Simulation summary

| Compound | Case | Method | Remark | Result |
|---|---|---|---|---|
| amorphous Ga-Zn mixed oxide with a molar Ga-to-Zn ratio of 1:2 | O atom (bonded to 1 Ga and 2 Zn; 2.86 Å from the defect) at an O vacancy (charge 0; the missing O was bonded to 1 Ga and 3 Zn; nearest metals Ga at 1.4 Å, Zn at 1.6 Å, Zn at 2.2 Å, Zn at 2.3 Å and Zn at 3.2 Å) | r2SCAN | not checked against measurements; a learned potential made the glass; with the core hole its sign may differ | initial-state O 1s binding-energy shift (relative to its element's mean in the defect-free film) -1.19 eV; initial-state O 1s binding-energy shift (relative to the same atom without the defect) -0.26 eV |
| amorphous Ga-Zn mixed oxide with a molar Ga-to-Zn ratio of 1:5 | O atom (neighbours Zn at 2.01 Å (which has 4 O), Zn at 2.01 Å (4 O), Zn at 2.02 Å (4 O), Zn at 2.06 Å (4 O)), no defects, quench #4, broadening = 1 eV, energy calibrated to expt. ZnO peak | r²SCAN with half a core hole | such values missed their lab check; a learned potential made the glass | onset of the O K-edge absorption (where the cross-section reaches 0.25 Mb) 531.97 eV; centroid of the O K-edge absorption (over 528 to 548 eV) 538.49 eV; peak energy of the O K-edge absorption (1st of 4 peaks) 534.7 eV; peak energy of the O K-edge absorption (2nd of 4 peaks) 537.3 eV; peak energy of the O K-edge absorption (3rd of 4 peaks) 543.9 eV; peak energy of the O K-edge absorption (4th of 4 peaks) 546.9 eV |
| fluorinated α-Al2O3(0001) with 10.2 F/nm² | ligand transfer F* + Al(CH3)3 → CH3* + AlF(CH3)2, which hands CH3 to a top Al atom (originally bonded to 2 O and 2 F; already with 1 CH3 in place of as many F), A = 1.37 nm² per surface cell | HSE06-D3(BJ)//r²SCAN+rVV10 | r2SCAN+rVV10 missed its lab check on barriers; a higher saddle may lie on the way; a lower path may exist; a more strongly bound state lies off this path; the ligand ends on another atom; the saddle may be that of another motion; the starting surface has a lower form | overall barrier (largest rise from any state to a later one, desorption included) 0.96 eV |
| ZnO, layered hexagonal, buckling suppressed by constraint, Be dopant on 8.33% of cation sites | lattice-matched in plane to wurtzite (0001), biaxially strained by 0%, one SQS supercell (Zn44Be4O48) | LDA | not checked against measurements | energy relative to the wurtzite film 263.7 meV per formula unit |